Computed values

r2SCAN+rVV10 gives the band of the Si-O stretch of OH bonded to Hf and Si (one mode per cell) at the reacting site before the step O-HfCl3* + H2O → O-HfCl2(OH)* + HCl (earlier: HfCl4 binds at O-H and loses Cl as HCl) on α-cristobalite SiO2(101) with 4.9 single silanols per nm² (1.6 nm² cell) (remark: not checked against measurements; less sure, as it couples to atoms that were held) an infrared intensity per cell for polarization perpendicular to the surface of 32 km/mol.